Computed values

HSE06 run on Bi1 In1 Sb2 Te6 in Imm2 finished: volume per atom = 31.9 A^3/atom